First-principles data

## barium zinc oxide (BaZn3O4) (P2_1/m), (1 0 0) face
r2SCAN+rVV10 results
semilocal ionisation energy: 3.06 eV
semilocal electron affinity: 1.04 eV

## lithium magnesium oxide (Li2MgO2) (P6_3/mmc), (0001) face
r2SCAN+rVV10 results
remark: from the mean of two faces 1.9 eV apart; the crystal distorts in a learned potential
semilocal ionisation energy: 4.99 eV
semilocal electron affinity: 0.64 eV